Simulation summary

1. CaFeSbO5 (space group C2/c, no. 15), Cd_Fe, 1 in 4: r2SCAN+rVV10 calculated E_gap (HOMO-LUMO) 0.457 eV
2. LiOsCl6 (space group C2/m, no. 12), H_i^0, 32-atom cell: DFT-LDA calculated E_gap (HOMO-LUMO) 0.000 eV
3. La3NPSb (space group P21/m, no. 11), Y_La (16-fold site), 1 in 12: HSE06 hybrid DFT calculated E_gap (HOMO-LUMO) 0.000 eV
4. Sn2SiGe3 (space group P1): r2SCAN+rVV10+SOC calculated E_gap (HOMO-LUMO) 0.000 eV
5. hexagonal Mg3BN3, Se_B, 25% Se: DFT-LDA calculated E_gap (HOMO-LUMO) 0.000 eV
6. Pb2CdSeTe2 (space group C2/m, no. 12), V_Cd^0 (next to 6 Te), 36-atom cell: HSE06 hybrid DFT calculated E_gap (HOMO-LUMO) 0.000 eV
7. anatase-type TaNO, V_Ta^0, 30-atom cell: AM05 calculated E_gap (HOMO-LUMO) 0.350 eV
8. ZrPdAs (space group P63/mmc): HSE06 hybrid DFT calculated E_gap (HOMO-LUMO) 0.101 eV
9. InGa6P3Sb4 (space group Cm), neutral In interstitial, 42-atom cell: HSE06 hybrid DFT calculated E_gap (HOMO-LUMO) 0.000 eV
10. Rb2KRhCl6 (space group P-3m1, no. 164), Te_Cl, 1 in 18: rev-vdW-DF2 calculated E_gap (HOMO-LUMO) 0.165 eV
11. CsKSb3 (space group Fmmm, no. 69), Sr_K, 1 in 6: HSE06 hybrid DFT calculated E_gap (HOMO-LUMO) 0.000 eV
12. Fr2CdTe2 (space group Ibam, no. 72), Sb_Te, 1 in 12: r2SCAN meta-GGA calculated E_gap (HOMO-LUMO) 0.685 eV
13. MgC2 (space group P42/mnm), Se substituting for C, 1 in 32: DD-r2SCANH calculated E_gap (HOMO-LUMO) 2.320 eV, total spin magnetic moment of the cell 2 μB, largest local spin magnetic moment μ_spin 0.791 μB
14. Y7AuO12 (space group C2/c), far pair: DFT (PBEsol) calculated E_gap (HOMO-LUMO) 0.130 eV
15. ordered HgS0.5Te0.5 (space group I-42d, no. 122), Se_S, 1 in 8: r2SCAN+D3(BJ)-ATM calculated E_gap (HOMO-LUMO) 0.000 eV
16. L12 Pd3Sn, W_Sn, 1 in 8: optB88-vdW calculated E_gap (HOMO-LUMO) 0.000 eV
17. In5AlP4Sb2 (space group P3m1, no. 156): r2SCAN meta-GGA calculated E_gap (HOMO-LUMO) 0.000 eV
18. orthorhombic CaGeO3 perovskite, Bi_Ge, 1 in 8: HSE06 hybrid DFT calculated E_gap (HOMO-LUMO) 0.710 eV, total spin magnetic moment of the cell 1 μB, largest local spin magnetic moment μ_spin 0.181 μB
19. SC16 GaAs, Se_As, 1 in 16: GAM calculated E_gap (HOMO-LUMO) 0.000 eV
20. In2GaPSb2 (space group P3m1), neutral P-on-In antisite (next to 3 P and 1 Sb), 24-atom cell: HSE06 hybrid DFT calculated E_gap (HOMO-LUMO) 0.090 eV
21. Hf4S2Se5Te (space group Pm, no. 6): r2SCAN+D3(BJ) calculated E_gap (HOMO-LUMO) 0.130 eV
22. ordered InAs0.75Sb0.25 (space group Pmm2, no. 25), Sn_In (next to 4 As), 1 in 16: HSE06 hybrid DFT calculated E_gap (HOMO-LUMO) 0.000 eV
23. BiSb3Te3 (space group C2/m), Se substituting for Te (next to 3 Sb), 1 in 18: HSE06+D3(BJ) calculated E_gap (HOMO-LUMO) 0.152 eV
24. Ge2Si13C (space group Cm, no. 8), Sn_Si (site 13 of 13), 1 in 39: optB88-vdW calculated E_gap (HOMO-LUMO) 0.000 eV